[BLYP] orthorhombic Mn2Cr3V3 (Pmmm), Sn(Cr) (next to 2 Cr and 6 V), 1 out of 12: density of states within about 0.4 eV of the Fermi energy = 0.706 states/eV per atom
[HISS] TiMo2Mn (F-43m), V substituting for Mn, 1 in 8: density of states within about 0.4 eV of the Fermi energy = 0.540 states/eV per atom
[MS-B86bl] HfZrTaS6 (P312), neutral O interstitial, 27-atom cell: density of states within about 0.4 eV of the Fermi energy = 0.309 states/eV per atom
[r²SCAN] ZrTi2MoN2 (P2/m), neutral Ti-on-Mo antisite, 24-atom cell: density of states within about 0.4 eV of the Fermi energy = 0.492 states/eV per atom
[r²SCAN] triclinic Pd8PtAs2 (P-1), neutral V(Pd) (next to 3 As, 8 Pd and 2 Pt), 33 atoms per supercell: density of states within about 0.4 eV of the Fermi energy = 0.648 states/eV per atom
[MS-B86bl] Ta2GaC MAX phase (P63/mmc): density of states within about 0.4 eV of the Fermi energy = 0.341 states/eV per atom
[LDA] rhombohedral Ni3IrSc2 (R-3m): density of states within about 0.4 eV of the Fermi energy = 0.844 states/eV per atom
[LDA+SOC] B2 NpAs: density of states within about 0.4 eV of the Fermi energy = 2.467 states/eV per atom, largest single-site spin moment (m_max) = 3.213 Bohr magnetons, maximum on-site orbital magnetic moment (absolute value) = 2.613 Bohr magnetons [experiment: NpAs (NaCl type, Fm-3m): ordered moment 2.5 μB (single crystal, for Np, field-induced ferromagnetic state at 50 kOe, neutron diffraction)]
[r²SCAN] orthorhombic ZnLa2Ca (Immm): density of states within about 0.4 eV of the Fermi energy = 1.016 states/eV per atom
[PBEsol] tetragonal Pd5LaP (P4/mmm), As(P), 1 out of 4: density of states within about 0.4 eV of the Fermi energy = 0.367 states/eV per atom
[BEEF-vdW] trigonal CuNi3Co2 (P-3m1), neutral V(Ni), 36 atoms per supercell: density of states within about 0.4 eV of the Fermi energy = 1.226 states/eV per atom, spin polarisation in the vicinity of the Fermi level = -68.56 %, net μ_spin per cell = 29.85 Bohr magnetons, largest single-site spin moment (m_max) = 1.743 Bohr magnetons
[HSE12s] tetragonal Ga4CuPt3Y2 (P-4m2), neutral Pt(Ga) (site 3 of 3), 30 atoms per supercell: density of states within about 0.4 eV of the Fermi energy = 0.425 states/eV per atom
[PBEsol] cubic Ni3Ta (Pm-3n), neutral V(Ni), 32 atoms per supercell: density of states within about 0.4 eV of the Fermi energy = 0.852 states/eV per atom
[HSE06] triclinic Ga2Rh4Mg5 (P-1): density of states within about 0.4 eV of the Fermi energy = 0.213 states/eV per atom
[rev-vdW-DF2] CaZrIr4Si4 (P4/mmm), Pd substituting for Ir, 1 in 12: density of states within about 0.4 eV of the Fermi energy = 0.331 states/eV per atom
[r²SCAN] rhombohedral In4CuPd2 (R-3m), neutral V(In) (6-fold site), 28 atoms per supercell: density of states within about 0.4 eV of the Fermi energy = 0.436 states/eV per atom
[r²SCAN] phi-AgIn2 (I4/mcm): density of states within about 0.4 eV of the Fermi energy = 0.380 states/eV per atom
[TM] Sr2CuO3 (Immm), Hf substituting for Cu, 1 in 5: density of states within about 0.4 eV of the Fermi energy = 0.241 states/eV per atom
[PBEsol] tetragonal ZnPt9Sc2 (P4/mmm): density of states within about 0.4 eV of the Fermi energy = 0.660 states/eV per atom
[LAK] cubic In2Ir (Fm-3m): density of states within about 0.4 eV of the Fermi energy = 0.427 states/eV per atom
[PBEsol] tetragonal ZnPd4Ca2Ge3 (P-4m2), In(Pd) (site 1 of 3), 1 out of 16: density of states within about 0.4 eV of the Fermi energy = 0.483 states/eV per atom
[r2SCAN+D3(BJ)] triclinic Sn2Ti2SSe7 (P1), neutral V(Se) (site 2 of 5), 36 atoms per supercell: density of states within about 0.4 eV of the Fermi energy = 0.217 states/eV per atom
[PBEsol] monoclinic SnIn2Cu4Sb (Pm): density of states within about 0.4 eV of the Fermi energy = 0.336 states/eV per atom, Hill shear modulus = 29.20 GPa, Young's modulus (Voigt–Reuss–Hill average) = 78.93 GPa, highest Γ-point phonon frequency of the simulation cell = 201.2 cm-1, ΔE_mix vs. Pmc21 Cu2InSn and Pmc21 Cu2InSb = 1.378 meV per atom, Poisson's ratio (Voigt–Reuss–Hill average) = 0.351
[HSE06] tetragonal AlZn2CaSi (I-4m2): density of states within about 0.4 eV of the Fermi energy = 0.182 states/eV per atom
[LAK] rhombohedral AuPtRh2Mg4 (R-3m), neutral V(Pt), 32 atoms per supercell: density of states within about 0.4 eV of the Fermi energy = 0.242 states/eV per atom
[mBEEF] tetragonal Al2ZnLaSi (I4mm), Hf(La), 1 out of 9: density of states within about 0.4 eV of the Fermi energy = 0.449 states/eV per atom
[r2SCAN+SOC] monoclinic Nb2TaC3 (C2/m), neutral V(Nb) (site 3 of 3), 36 atoms per supercell: density of states within about 0.4 eV of the Fermi energy = 0.281 states/eV per atom
[MS1] triclinic MnTa2Se4 (P-1): density of states within about 0.4 eV of the Fermi energy = 0.305 states/eV per atom, largest single-site spin moment (m_max) = 4.154 Bohr magnetons
[WC] rhombohedral InAgSe2 (R-3m), Pb(In), 1 out of 7: density of states within about 0.4 eV of the Fermi energy = 0.357 states/eV per atom
[HSE06] monoclinic Ru3Sr2O8 (C2/m), neutral V(Ru) (site 1 of 2), 26 atoms per supercell: density of states within about 0.4 eV of the Fermi energy = 0.090 states/eV per atom, spin polarisation in the vicinity of the Fermi level = 98.36 %, net μ_spin per cell = 8 Bohr magnetons, largest single-site spin moment (m_max) = 1.869 Bohr magnetons
[HSE06] tetragonal In7AuSr2 (P4mm), neutral In(Sr) (next to 4 Au and 12 In), 30 atoms per supercell: density of states within about 0.4 eV of the Fermi energy = 0.274 states/eV per atom
[PBEsol] orthorhombic TiHf3N4 (Cmmm), neutral V(N) (next to 5 Hf and 1 Ti), 32 atoms per supercell: density of states within about 0.4 eV of the Fermi energy = 0.362 states/eV per atom